Simulation summary

Ir(111) with one fcc-bound O atom per four top-layer Ir atoms (2×2 periodicity), surface Ir atom (bonded to O and 9 Ir, and to Cl of the adsorbate; 1.2 Å below the adsorbate-free surface's top heavy atom) beside reacted SOCl2 (split into ClOS (on Ir and O) and Cl (on Ir)), coverage = 0.98/nm2 by PBEsol ΔSCF on r2SCAN+rVV10 geometries (remark: other products may be lower) => Ir 4f7/2 core-level binding energy (CLBE, Fermi-level reference, aligned to one measured peak) 60.71 eV, Ir 4f7/2 core-level shift with respect to the substrate line -0.10 eV